DFT results

[PBEsol on HSE06 geometries] monoclinic HfO2 in P2_1/c, no. 14, niobium on the hafnium site neighboring zirconium on the hafnium site (Nb_Hf–Zr_Hf), charge -1, spin 1, about C1 symmetry, nucleus: Nb with 7 O at 2.11 to 2.28 Å, part of the defect and with the most spin (remark: not checked against measurements): nuclear quadrupole coupling constant for niobium-93 = 42.6 MHz